First-principles data

With HSE06 hybrid DFT, we obtain for a pair made of a substitutional Sn impurity at the Ga site and a missing Ga atom in beta-gallium oxide (C2/m, no. 12) (charge -1, spin 1/2, on the Ga site with 4 O at a mean 1.84 Å and the Ga site with 4 O at a mean 1.84 Å, about Cs symmetry, nucleus: Ga with 4 O at 1.83 to 1.86 Å, 3.27 Å from the atom with the most spin, mean of 2 alike) (remark: this charge is never the stable one) a ⁶⁹Ga nuclear quadrupole coupling eQV_zz/h of 13.6 MHz, a η of 0.67 and a local spin population from Voronoi analysis of -0.001 electrons.

With HISS, we obtain for an As self-interstitial in zinc-blende gallium arsenide (F-43m, no. 216) (net spin 1 μB at charge 0 and 0 μB at charge -1, in a metastable form at charge 0) (remark: such barriers missed their lab check, and real ones can be far lower) a non-radiative hole-capture barrier by Marcus theory, starting from charge state -1 of 0.36 eV.

Calculations on the reaction 68/5 Ti5Si3(s) + Ti(C6H6)2(g) → 51/5 Ti5Si4(s) + 6 TiH2(s) + 12 TiC(s) with RPBE//rev-vdW-DF2 (remark: this method missed its lab check, putting depositions too far uphill) yield a ΔE<sub>el</sub> for the reaction of -13.92 eV, a reaction free energy at 200 °C with each gas at 1 bar of -12.88 eV, a reaction free energy at 300 °C with each gas at 1 bar of -12.44 eV and a reaction free energy at 400 °C with each gas at 1 bar of -11.98 eV.

Calculations on the overall reaction ZrCl<sub>4</sub>(g) + 4 SiH<sub>2</sub>Cl<sub>2</sub>(g) = ZrSi<sub>2</sub>(s) + 2 SiCl<sub>2</sub>(g) + 8 HCl(g) with r2SCAN+rVV10//rev-vdW-DF2 (remark: this method missed its lab check, putting depositions too far uphill) yield a ΔE<sub>el</sub> for the reaction of 10.22 eV, a reaction free energy at 200 °C with each gas at 1 bar of 6.95 eV, a reaction free energy at 300 °C with each gas at 1 bar of 6.31 eV and a reaction free energy at 400 °C with each gas at 1 bar of 5.68 eV.

With r2SCAN meta-GGA, we obtain for an O atom (bonded to 1 In and 2 Ga; to 1 In and 3 Ga without the defect; 3.58 Å from the defect) at interstitial H (charge +1; as a hydroxyl; nearest metals Ga at 2.3 Å, Ga at 2.5 Å, In at 2.7 Å, In at 2.8 Å and Ga at 3.3 Å) in amorphous In-Ga oxide (In:Ga = 1:1) (remark: such values missed their lab check; a learned potential made the glass; includes a lasting rearrangement of the glass) an electric quadrupole coupling constant C_Q of the O-17 nucleus of 5.10 MHz and a quadrupole asymmetry parameter η of 0.23.

With DD-PBE0 on HSE06 geometries, we obtain for Zr on Hf's site next to Zr on Hf's site in monoclinic HfO2 (P21/c) (charge -1, spin 1/2, about C1 symmetry, nucleus: Zr with 7 O at 2.09 to 2.30 Å, part of the defect and with the most spin) a local spin population from Voronoi analysis of 0.315 electrons.

Calculations on gaseous Zn2(C9H18NO)2(Et)2 in the saturated vapor over solid Zn2(C9H18NO)2(Et)2 (C9H18NO has SMILES CC1(C)CCCC(C)(C)N1[O-]) (molecular crystal, space group P-1, 1 formula unit per primitive cell, an ordered model of a disordered crystal) with r2SCAN-D4//rev-vdW-DF2 (remark: the same calculation in rev-vdW-DF2 missed its lab check on differences between like compounds; melting and decomposition are ignored; this method overstates metal-organics' vapor pressures, on average over tenfold) yield a molar fraction at a saturation vapour pressure of 1 Torr of 0.99.

With HSE06-D3//r2SCAN+rVV10, we obtain for SiMe3Cl adsorbed on fluorinated rutile GeO2(110), with 5.6 terminal F and 5.6 bridging F per nm² (coverage 0.93 per nm², intact) (remark: not checked against measurements; depends on the slab's thickness) an E<sub>ad</sub> (negative values indicate attraction to the surface) of -0.47 eV.

With harmonic transition-state theory on RPBE//rev-vdW-DF2, we obtain for the elementary step MoO<sub>2</sub>Cl<sub>2</sub>* → MoO<sub>2</sub>Cl* + Cl* on B-covered Mo(321) with 16.2 preadsorbed B atoms per nm² (1.11 nm² cell) (remark: the barrier may be far too high, as the path may not begin at the reactant's lowest pose; the search may have missed a lower arrangement of the layer; may be too fast, as any rise to the separated fragments isn't counted) a log10 of the reactive sticking probability at 300 °C of 0.0.

With transition-state theory on HSE06//r2SCAN+rVV10 with r2SCAN+rVV10's prefactor, we obtain for a single Bi adatom on uncoated AlN(10-10) (remark: the same calculation in r2SCAN+rVV10 missed its lab check on barriers; assumes that the spin changes freely along the path) a site-to-site jump frequency per path along the second-easiest direction at 25 °C of 2.5e-11 s⁻¹, a site-to-site jump frequency per path along the second-easiest direction at 100 °C of 1.4e-06 s⁻¹, a site-to-site jump frequency per path along the second-easiest direction at 250 °C of 0.34 s⁻¹ and a site-to-site jump frequency per path along the second-easiest direction at 400 °C of 340 s⁻¹.

Calculations on the gas-phase ligand-exchange reaction MoO<sub>2</sub>Cl<sub>2</sub> + SiF<sub>4</sub> → MoO<sub>2</sub>ClF + SiClF<sub>3</sub> with ωB97X-D3(BJ) yield a reaction entropy ΔS<sub>r</sub> (298 K, 1 bar) of 18.3 J/(mol K) and a ZPE contribution to the enthalpy of reaction of -1.1 kJ/mol.

Calculations on the reaction SiH3* → SiH2* + H* (further dissociation; following SiH3(NiPr2) → SiH3* + NiPr2*; the grafted Si is bonded to one Ge of the surface) on bare Ge(100), with buckled dimers (p(2×2)) (1.28 nm² cell) with rev-vdW-DF2//r2SCAN+rVV10 (remark: not checked against measurements) yield a reaction energy to the product, at the best site found of -0.01 eV.